First-principles data

Within r2SCAN+rVV10, Cd<sub>2</sub>MgSe<sub>3</sub> in Imm2, #44 is found to have a computed energy band gap of 1.67 eV.

Within DFT-HSE06, SnHfO<sub>4</sub> in P2/c, #13 is found to have a computed energy band gap of 5.26 eV.

Ga<sub>2</sub>Sr<sub>3</sub>O<sub>6</sub> in R-3m, #166 was studied in DFT-HSE06, where its computed energy band gap equals 4.42 eV.

Within DFT-r2SCAN, ZnSr in Pnma, #62 is found to have a computed energy band gap of 0.00 eV.

Within DFT-r2SCAN, AuHf<sub>15</sub>C<sub>8</sub>N<sub>8</sub> in P1, #1 is found to have a computed energy band gap of 0.00 eV.

Within DFT-HSE06, PdMgF<sub>6</sub> in R-3, #148 is found to have a computed energy band gap of 4.22 eV.

ZrTi in Pm-3m (no spin) was studied in r2SCAN+rVV10, where its computed energy band gap equals 0.00 eV.

Within r2SCAN+rVV10, Sc<sub>10</sub>Se<sub>19</sub> in P4<sub>2</sub>/n, #86 is found to have a computed energy band gap of 0.06 eV.